compound	symmetry	system	functional	remark	result
reaction Ni(Me-amd)2(g) + 4 SiH3Cl(g) → NiSi2(s) + 2 CH3NC(CH3)NCH2(g) + 2 SiCl2(g) + 7 H2(g)	-	Me-amd: N,N'-dimethylacetamidinate	ωB97M-V with measured sublimation enthalpies and rev-vdW-DF2's formation energy of the solid	this method missed its lab check	ΔH_r at 298 K 2.77 eV
hydrogen-passivated Si(111) surface with one H per outermost Si atom	-	Si atom (in SiH3; bonded to 3 H, and to Si of the surface) of reacted SiH2 (turned into SiH3 (with H from the slab, on Si)), 0.87 nm⁻² coverage	HSE06 ΔSCF on r2SCAN+rVV10 geometries	its lab check passed, but had no case like this; other products may be lower	BE(Si 2p3/2) relative to E_vac of the surface prior to adsorption (single-line experimental calibration) 104.84 eV; silicon 2p3/2 core-electron binding energy shift (ΔCEBE) from the same level in the substrate 0.78 eV
bare zinc-blende ZnS(110)	-	N atom (bonded to 2 C and Si, and to Zn of the surface) of intact adsorbed SiMe3(NMe2), 0.82 nm⁻² coverage	HSE06 ΔSCF on r2SCAN+rVV10 geometries	its lab check passed, but had no case like this	BE(N 1s) relative to E_vac of the surface prior to adsorption (single-line experimental calibration) 404.61 eV
oxidative addition reaction IrH(PF₃)₃ + NH₃ → IrH₂(NH₂)(PF₃)₃ in the gas phase	-	-	ωB97M-V//ωB97X-D3(BJ)	this method missed its lab check on transition metals' reaction enthalpies; a species has a lower, rearranged form; strong spin-orbit coupling is left out; the path may end in a higher isomer of the product; a species is a high-lying triplet, not what would really form	enthalpy change from reactants to products at 298 K 236.8 kJ mol⁻¹; ΔG_r at 1 bar and 100 °C 289.6 kJ mol⁻¹; ΔG_r at 1 bar and 200 °C 303.7 kJ mol⁻¹; ΔG_r at 1 bar and 300 °C 317.5 kJ mol⁻¹; ΔG_r at 1 bar and 400 °C 331.1 kJ mol⁻¹
baddeleyite (zirconium(IV) oxide)	-	La-Nb pair (La_Zr–Nb_Zr), charge +1, spin 1/2, about C1 symmetry, nucleus: O with 2 Zr at 2.06 to 2.11 Å, 1 O at 2.10 Å and 1 La at 2.36 Å, 2.1 Å from the atom with the most spin	PBEsol on HSE06 geometries	a lower, rearranged state exists	¹⁷O A_iso -38.4 MHz; uniaxial hyperfine constant b of the oxygen-17 nucleus (A∥ = a + 2b) -65.7 MHz; ¹⁷O quadrupolar coupling constant C_Q -6.17 MHz; atomic spin population (Voronoi partitioning) 0.412 electrons
the gas-phase ligand exchange Hf(N(CH3)2)3Cp + AlCl3 → Hf(N(CH3)2)3Cl + AlCpCl2	-	-	transition-state theory with Eckart tunneling on ωB97M-V//ωB97X-D3(BJ)	not checked against measurements; overstated, as the saddle lies below the reactants; the pair may be trapped as a complex	log10(k_∞/k_coll) at 100 °C -1.4; log10(k_∞/k_coll) at 200 °C -1.4; log10(k_∞/k_coll) at 300 °C -2.4; log10(k_∞/k_coll) at 400 °C -3.1
initially clean Ge(100)-p(2×2) with buckled dimers after adsorption of 3.1 S atoms per nm²	-	removal of one surface atom as GeS(g), surface area of 1.28 nm² per cell	r2SCAN+rVV10	not checked against measurements; a rebuilt layer, which a real surface needn't reach; an upper bound	minimum removal energy over the sites sampled, any ligands coming from the surface 3.01 eV
amorphous In-Ga-Zn oxide (In:Ga:Zn = 1:1:2)	-	In atom (bonded to 5 O; 2.82 Å from the defect) at two interstitial H from a split H2 (charge 0; as one H on metal and a hydroxyl; the metals nearest to either H are Zn at 1.6 Å, Zn at 2.5 Å, In at 2.6 Å, In at 2.6 Å and In at 2.8 Å)	HSE06 on r2SCAN geometries	such values missed their lab check, which had only other elements; a learned potential made the glass	C_Q(¹¹⁵In) -151 MHz
one F atom replacing one O atom in amorphous Ga-Zn oxide (Ga:Zn atomic ratio 5:1)	-	-	HISS	a learned potential made the glass; not checked against measurements	standard deviation over sites of the Fermi level, counted upwards from the conduction band minimum, at which the ion takes two electrons and parts into a neutral O vacancy and a distant ion (charge +1) 0.31 eV
rutile tin(IV) oxide	-	Zn at the Sn position (Zn_Sn), charge -1, spin 1/2, about Cs symmetry, nucleus: Sn with 6 O at 2.06 to 2.07 Å, 4.8 Å from the atom with the most spin, mean of 2 alike	r2SCAN on HSE06 geometries	the isotropic part lacks core polarization	Fermi contact term of the ¹¹⁹Sn hyperfine interaction 22.1 MHz; axial component b of the tin-119 hyperfine tensor (A∥ = A_iso + 2b) -0.52 MHz
α-aluminum(III) oxide	R3̄c, #167	Au interstitial defect (Auᵢ), in the lowest-lying minimum on its diffusion path	HSE06	not checked against measurements	relaxation volume at charge +1, Fermi level at the top of the valence band 24.1 Å³; defect relaxation volume in charge state +1 at E_F = E_CBM 32.3 Å³
zinc-blende boron monophosphide	-	As at the P position (As_P), zero net charge	HSE06 (partly with r2SCAN force constants) + T-matrix	not checked against measurements	frequency of the lowest phonon-scattering resonance, sharp or broad, determined from scattering phase shifts 6.3 THz
amorphous In-Ga-Zn-O (In:Ga:Zn = 2:1:1)	-	O atom (neighbours Ga at 1.83 Å (which has 4 O), Zn at 1.94 Å (4 O), In at 2.11 Å (5 O); 3.02 Å from the defect) at an O vacancy (charge +2; the missing O was bonded to 1 In, 2 Ga and 1 Zn; nearest metals Ga at 2.1 Å, Ga at 2.3 Å, In at 2.7 Å, Ga at 3.0 Å and Zn at 3.0 Å)	HSE06 on r2SCAN geometries	such values missed their lab check; a learned potential made the glass; includes a lasting rearrangement of the glass; the sign means little, as η is near 1	C_Q (e²qQ/h) of ¹⁷O 4.18 MHz; EFG asymmetry parameter η 0.94
aqueous reaction [Fe(C₃H₂O₄)₂(H₂O)₂]⁻ + C₃H₂O₄²⁻ → [Fe(C₃H₂O₄)₃]³⁻ + 2 H₂O	-	ligand, in any protonation state: malonate	ωB97M-V/SMD//B3LYP-D4 with 12 explicit outer waters	this method missed its lab check; the method's mean absolute error on like measurements is 2.5 log units	log10 of the stability constant at 25 °C 0.6; standard-state reaction Gibbs free energy (25 °C) -3.4 kJ mol⁻¹
carbon	Fd3̄m, #227	substitutional Li atom (Li_C), charge state +1, S = 1, approximately C_3v symmetry	r2SCAN on HSE06 geometries	such values missed their lab check; may be spin-contaminated; not corrected for spin contamination	spin-spin dipolar zero-field splitting parameter D 5980 MHz; magnitude of the transverse zero-field splitting from dipolar spin-spin coupling alone 0.00 MHz
atomic H adsorbed on Mo(321) precovered with 1.8 acac per nm²	-	1.67 nm² cell, acac: acetylacetonate	optB88-vdW//rev-vdW-DF2	the same calculation in rev-vdW-DF2 missed its lab check on clean surfaces; the layer has a lower arrangement that the search missed	ΔE_form, H₂(g) reference -0.74 eV
aqueous cleavage of the Si-O bond of Si(OH)3-OSO2OH (a cluster model of SiO2 in sulfuric acid) by HO2⁻ (keeping its O-O bond)	-	3 additional explicit waters, etchant concentration 1 mol/L, associative mechanism, alternative to the lowest-energy path located	LC-ωPBE-D3(BJ)/SMD//B3LYP-D4	this method missed its lab check	ΔG‡(25 °C, largest rise from reactants or any earlier minimum) 46.3 kJ mol⁻¹
Se_P-doped InAlP₂ (P-4m2) at 3.12% site fraction, 6.8×10²⁰ Se/cm³	-	atomically ordered alloy, neutral dopants on a regular lattice, r2SCAN cell of the dopant-free crystal, SOC off	TASK on r2SCAN geometries	the same calculation in HSE06 missed its lab check	m*_e,opt of the undoped host in the RBA at matched carrier density 0.470 mₑ; unscreened plasma energy E_p for an equal density of conduction electrons in the frozen band structure of the undoped crystal 1.41 eV
bixbyite yttrium sesquioxide	-	Al-vacancy pair (Al_Y–Va_O), charge +1, spin 1/2, on the Y site with 6 O at a mean 2.28 Å, about C1 symmetry, nucleus: O with 4 Y at 2.21 to 2.35 Å, 2.21 Å from the atom with the most spin	HSE06	-	¹⁷O A_iso -18.6 MHz; uniaxial hyperfine constant b of the oxygen-17 nucleus (A∥ = a + 2b) -4.29 MHz; atomic spin population (Voronoi partitioning) 0.067 electrons; spin-up minus spin-down s occupation in the atom's PAW sphere 0.002 electrons; site-projected net spin of p character (PAW sphere) 0.019 electrons
amorphous Ga-Zn mixed oxide with a molar Ga-to-Zn ratio of 1:5	-	Ga atom (bonded to 4 O; 3.29 Å from the defect) at an O vacancy (charge +2; the missing O was bonded to 2 Ga and 1 Zn; nearest metals Zn at 2.3 Å, Ga at 2.9 Å, Ga at 2.9 Å, Zn at 3.0 Å and Zn at 3.2 Å)	HSE06 on r2SCAN geometries	such values missed their lab check; a learned potential made the glass; includes a lasting rearrangement of the glass	⁷¹Ga quadrupolar coupling constant C_Q -22.1 MHz
niobium disilicide	P6₂22, #180	K at the Nb position (K_Nb)	r2SCAN	-	Bader charge on K 0.47 e; local magnetic moment on K 0 μ_B; relaxation volume ΔV_rel 14.9 Å³; shortest potassium-silicon distance 2.71 angstrom; shortest potassium-niobium distance 3.28 angstrom
Si–N bond-breaking reaction of Si(NH₂)(OH)₂-NHSiH₃ (a cluster representing silicon nitride) with F⁻ and NH₄⁺ in water	-	3 extra explicit H2O, [preassociated etchant] = 1 M, associative mechanism	PBE0-D3(BJ)/SMD//B3LYP-D4	this method missed its lab check	ΔG of the product complex vs. separated reactants (25 °C) -36.4 kJ mol⁻¹
uncovered (111) face of rhodium	-	band of the C-H stretch of CH3 bonded to N (the higher in wavenumber of 2 such; 2 modes per cell) at the reacting site after the step SiMe3(NMe2) → SiMe3* + NMe2*, in-plane cell area of 1.0 nm²	r2SCAN+rVV10	such values missed their lab check in r2SCAN+rVV10; the product may have lower forms	lower end of the band's harmonic frequency range 2987 cm-1; upper end of the band's harmonic frequency range 2992 cm-1
amorphous Al₂O₃ capacitor with Mo(110) electrodes and 6.2 excess O atoms per nm²	-	O atom (bonded to 3 Mo at 2.07 to 2.18 Å; 3.3 Å from the defect's centre; 1.3 Å outside the electrode's outer plane) at Ti on Al's site (2.3 Å into the amorphous Al2O3 from the electrode's outer plane) in a stack	r2SCAN	one small model of the interface; the stack has a lower, rebuilt form; includes a wider rearrangement of the stack; atoms move off their sites	ground-state QTAIM charge of O -1.23 e
bond-breaking step CH₃OH* → CH₃O* + hydrogen adatom on ruthenium (0001) with a preadsorbed C₂H₅ density of 5.9 nm⁻²	-	in-plane cell area 1.02 nm²	RPBE//rev-vdW-DF2	it binds differently on the clean surface	TS energy shift, covered minus clean surface, gas-referenced 0.90 eV
bare Ir(111)	-	C atom (in C10H9Co2O4; bonded to O and Co; one of 2 alike) of reacted dicobalt hexacarbonyl tert-butylacetylene (split into C10H9Co2O4 (on Ir), 2 × CO (on Ir) and H (on Ir)), coverage 0.63 per nm²	r2SCAN ΔSCF on r2SCAN+rVV10 geometries	not checked against measurements; other products may be lower	core-level C 1s binding-energy shift (relative to C bonded to O and Co in gaseous CCTBA, a mean over 6 such atoms, after adding the adsorbate-free surface's work function) -1.88 eV; initial-state part of the C 1s shift (relative to C bonded to O and Co in gaseous CCTBA, a mean over 6 such atoms, after adding the adsorbate-free surface's work function) 0.33 eV; final-state (screening) part of the C 1s shift (relative to C bonded to O and Co in gaseous CCTBA, a mean over 6 such atoms, after adding the adsorbate-free surface's work function) -2.21 eV
nickel monoaluminide	Pm3̄m, #221	fully relaxed (112)[111̄] shear deformation	r2SCAN	past the first instability in r2SCAN	shear-induced dilatation at 14% shear strain 0.9 %; shear-induced dilatation at 17.5% shear strain 1.4 %; shear-induced dilatation at 21% shear strain 2.1 %; shear-induced dilatation at 24.5% shear strain 2.9 %; shear-induced dilatation at 28% shear strain 3.8 %; shear-induced dilatation at 31.5% shear strain 4.8 %
pristine anatase TiO₂(101)	-	O atom (bonded to C, and to Ti of the surface; one of 2 alike) of intact adsorbed Mo(CO)6, 0.86 nm⁻² coverage	r2SCAN ΔSCF on r2SCAN+rVV10 geometries	not checked against measurements	core-level O 1s binding-energy shift relative to O bonded to C in gaseous hexacarbonylmolybdenum -0.31 eV; initial-state part of the O 1s shift (relative to O bonded to C in gaseous hexacarbonylmolybdenum) 0.75 eV; final-state (screening) part of the O 1s shift (relative to O bonded to C in gaseous hexacarbonylmolybdenum) -1.06 eV
gas-phase proton-transfer reaction SiBr₂Cl₂ + HCl → SiBrCl₃ + HBr	-	-	ωB97X-D3(BJ)	-	r(Si–Br) of the reacting bond in the first reactant 2.18 angstrom; MBO(Si–Br) for the reacting bond in the first reactant 1.25; atomic charge of Si in the first reactant from Hirshfeld population analysis 0.30 e; reacting H-Cl bond distance in reactant 2 1.28 angstrom; H–Cl Mayer bond order in the second reactant (reacting bond) 0.99
gaseous NbCl5(CO)	-	name: carbonylpentachloroniobium	G0W0@ωB97X-D3(BJ)//ωB97X-D3(BJ)	not checked against measurements	BE of occupied level 13 (levels counted from the highest, degeneracies grouped) 25.5 eV; BE of occupied level 14 (levels counted from the highest, degeneracies grouped) 37.1 eV
substitutionally In-doped Zn₂SnO₄ (P₄₁₂₂) (12.5% of Zn sites, 3.1×10²¹ cm⁻³)	-	r2SCAN cell dimensions of the dopant-free crystal, periodic neutral dopants on 4-coordinate sites with O ligands, local point group 2, spin-orbit effects excluded	r2SCAN	not checked against measurements; another form is close in energy, and other methods may prefer it	Fermi level relative to the conduction band minimum in the rigid-band model of the undoped host with the same number of electrons 1.912 eV; Fermi-level density of states N(E_F) for the same number of electrons in rigid host bands 3.6e+21 per eV per cm³
the reaction W(CH3)(CH)* → W(CH)* + CH3* on W(110)	-	-	harmonic transition-state theory on optB88-vdW//rev-vdW-DF2	the same calculation in rev-vdW-DF2 missed its lab check on barriers	lg(k_fwd/s⁻¹) at 200 °C 6.4; lg(k_fwd/s⁻¹) at 300 °C 7.5; lg(k_fwd/s⁻¹) at 400 °C 8.3; log₁₀(k_−1/s⁻¹), reverse step, per site with θ = 1 for each reacting adsorbate, T = 300 °C 9.3